Computed values

Q: What does DFT-HSE06 give for gallium replacing silicon (Ga_Si) in β-trisilicon tetranitride (charge 0, spin 1/2, about Cs symmetry, nucleus: N with 2 Si at 1.77 Å and 1 Ga at 1.95 Å, with the most spin)?
A: The ¹⁴N isotropic hyperfine coupling constant is 27.0 MHz, the ¹⁴N anisotropic hyperfine constant b (A∥ = a + 2b) is 35.0 MHz, the ¹⁴N quadrupole coupling constant e²qQ/h is 3.77 MHz, the asymmetry parameter η is 0.33, the N↑ − N↓ in the atom's Voronoi cell is 0.705 electrons and the spin-up minus spin-down s occupation in the atom's PAW sphere is 0.019 electrons.